Simulation summary

- KLaSe<sub>2</sub> (space group P6<sub>3</sub>/mmc): PBEsol heat of formation -1.8 eV/atom
- Co<sub>2</sub>Mg<sub>6</sub>Ni<sub>3</sub>Rh (space group Immm), +2% isotropic strain within the (001) plane: HSE06 theoretical bandgap energy 0.0 eV
- InN<sub>4</sub>Sc<sub>3</sub> (space group Pm-3m), -2% axial strain in the [111] direction: HSE06 theoretical smallest direct gap 1.648 eV
- AuK<sub>3</sub>O<sub>2</sub> (space group Ibam): r2SCAN+D3(BJ) heat of formation -1.2 eV/atom
- C<sub>2</sub>Ge<sub>2</sub>TiV<sub>3</sub> (space group P3m1): PBEsol heat of formation -0.7 eV/atom
- Bi<sub>2</sub>O<sub>7</sub>Sn<sub>2</sub> (space group C2/m): r²SCAN effective mass of electrons 0.58 m_e
- AuW<sub>5</sub> (space group Cmmm): EAM (force field) (remark: without LO-TO splitting) maximum zone-center phonon frequency (no LO-TO splitting) 206 1/cm
- Pd<sub>7</sub>V (space group I4/mmm), +1% axial strain in the [110] direction: HSE06 wavenumber of the lowest-lying optical phonon at the Brillouin zone centre (negative if imaginary) 68.24 1/cm
- VRe (space group Pm-3m): LDA theoretical bandgap energy 0.0 eV
- Al<sub>5</sub>As<sub>2</sub>Sb<sub>3</sub> (space group I-4m2): r²SCAN (remark: without LO-TO splitting) maximum zone-center phonon frequency (no LO-TO splitting) 361 1/cm
- CaCuGaY (space group F-43m): WC V/N 21 Å³/atom
- AgMgO<sub>3</sub>SV (space group P1): r²SCAN B<sub>0</sub> 39 GPa
- SnGe5N8 (space group F-43m), +0.8% biaxial strain in the (001) plane: LDA theoretical bandgap energy 2.1 eV
- BCK (space group P6<sub>3</sub>/mmc): PBEsol elastic stiffness constant C<sub>44</sub> 49.86 GPa, median optical transition energy 2.036 eV, Voigt-Reuss-Hill Poisson ratio ν<sub>VRH</sub> 0.182, aggregate compressional wave velocity V<sub>P</sub> 9.284 km s⁻¹, transverse wave speed c<sub>T</sub> in a polycrystalline solid 5.787 km s⁻¹, θ<sub>D</sub> from the mean sound velocity 844.3 K
- AgCs<sub>3</sub>Te (space group P6<sub>3</sub>/m), -1.5% [0001] uniaxial strain, lateral dimensions fixed: HSE06 energy relative to the unstrained structure 0.944 meV atom⁻¹, σ<sub>uniaxial</sub> (tensile > 0) -0.409 GPa
- Ta<sub>2</sub>TiW<sub>3</sub> (space group P-3m1): EAM (force field) (remark: without LO-TO splitting) maximum zone-center phonon frequency (no LO-TO splitting) 266 1/cm